We ran r2SCAN+rVV10 on PbHfS3 (Pnma) and found that its computed bandgap energy is 1.27 eV.
We ran DFT (r2SCAN) on Co15Ge4Si26 (C2/m) and found that its computed bandgap energy is 0.00 eV.
When tetragonal TaNaCs2Te4 (I-42m, no. 121) is calculated with hybrid DFT (HSE06), the computed bandgap energy is 2.03 eV.
We ran hybrid DFT (HSE06) on SnP2O7 (P63/m) and found that its computed bandgap energy is 6.38 eV.